orthorhombic Li4SnS4: theory against experiment

### Density
| source | value | notes |
|---|---|---|
| r²SCAN | 2.56 g/cm³ | calculated |
| lab | 2.552 g/cm³ | orthorhombic, X-ray density |

### Band gap
| source | value | notes |
|---|---|---|
| HSE | 3.48 eV | calculated |
| r²SCAN | 2.87 eV | calculated |
| GW (G0W0 from r²SCAN) | 4.28 eV | calculated |
| lab | 3.54 eV | orthorhombic |